Calculations on diffusion of the Al vacancy along the coincidence interface of RuAl(110) with N-terminated TiN(111) (matched at 13:21 surface cells, rotated by 11.3°, TiN strained by 1.7% and -1.2%) with RPBE (remark: the same calculation in r2SCAN missed its lab check; an idealized interface; not relaxed in its magnetic state) yield a segregation energy from the same defect in bulk RuAl (negative if bound) of -1.79 eV.